Simulation summary

r²SCAN with spin–orbit coupling gives Co2MnGe in P4/mmm a magnetocrystalline anisotropy constant of 0.017 MJ/m³, a MAE of 0.0017 meV per magnetic atom, a magnetocrystalline anisotropy field μ₀H_A of 0.035 T, a magnetic hardness parameter of 0.12 and a theoretical maximum energy product of 34 kJ/m³.

r²SCAN gives Pd8Pt2Te in C2/m an EFG Vzz (Pt) of -6.33 ×10²¹ V/m² and a (Vxx − Vyy)/Vzz at the Pt site of 0.10.

r²SCAN with spin–orbit coupling gives Zn4In2O7 in P63/mmc (remark: The undoped crystal's own electrons and holes change the coefficient by 10 μV/K or more up to 10¹⁸ per cm³ at 900 K, and the second set's often at heavier doping and lower temperature too. Those values hang on the gap, and on giving electrons and holes the same relaxation time. r2SCAN usually makes a gap too narrow) a conductivity-to-relaxation-time ratio (undoped, a direction, 600 K) of 0.00019 ×10¹⁸ per Ω m s and a conductivity-to-relaxation-time ratio (undoped, a direction, 900 K) of 0.013 ×10¹⁸ per Ω m s.

r²SCAN predicts that NiRh4Ir4 in I4/mmm has an EFG Vzz (Ir) of -5.15 ×10²¹ V/m², a (Vxx − Vyy)/Vzz at the Ir site of 0.70, a magnitude of e²qQ/h at the Ir site of 102 MHz and a max. NQR freq. (Ir) of 54.8 MHz.

r²SCAN predicts that Ca10(PO4)6Se in P-3 (at 300 K) has a percent of heat-carrying phonon scattering due to four-phonon processes of 14 and a wave-like tunneling share of κL in percent of 43.

HSE06 predicts that the hydrogen interstitial in 4H-Ge in P63/mmc has a (1+/1-) transition level above the valence band of 0.27 eV and a (1+/1-) transition level below the conduction band of 0.30 eV.

r²SCAN gives Zr2VIr3 in P63/mmc an EFG Vzz (Ir) of -17.4 ×10²¹ V/m², a (Vxx − Vyy)/Vzz at the Ir site of 0.22, a magnitude of e²qQ/h at the Ir site of 344 MHz and a max. NQR freq. (Ir) of 173 MHz.

HSE06 gives a missing oxygen atom in spurrite Ca5Si2O8(CO3) (atomic position 4e: 0.03, 0.15, 0.62) (remark: further charges may be stable) a (2+/0) transition level above the valence band of 3.43 eV and a (2+/0) transition level below the conduction band of 2.96 eV.